Calculated properties

Task: estimate the DFT-HSE06 result for GdSeF (P4/nmm).
Answer: ΔHf -3.0 eV per atom

Q: What does PET-OMat-S (machine-learned potential) give for monoclinic Ti10CdIn (C2/m, no. 12)?
A: The B0 is 95 GPa.

Task: estimate the DFT-PBEsol result for GaNbO4 (F-43m) (remark: doubtful).
Answer: effective mass of electrons 0.88 m_e

Task: estimate the DFT-PBEsol result for tetragonal Sr4SSe3 (P4/mmm, no. 123).
Answer: mean long-wavelength refractive index 2.293 and ne − no -0.002